First-principles data

With hybrid DFT (HSE06), we obtain for Sn3GeSi6 (R3m) a calculated band gap of 0.43 eV.
Calculations on CaAuSb (Amm2) with DFT (PBEsol) yield a calculated band gap of 0.00 eV.
With rVV10, we obtain for GeSbTe3 (R3m) (-2.4% uniaxial strain along [1-100], other dimensions held) a calculated band gap of 0.00 eV.
With DFT (r2SCAN), we obtain for Ir5Tl (Cmmm) (on the lattice of Pt5Tl) a calculated band gap of 0.00 eV.